* KGa3 (space group #119), V_{K}× defect, site 2a at 0 0 0, K-rich: DFT (r2SCAN) E_form 0.87 eV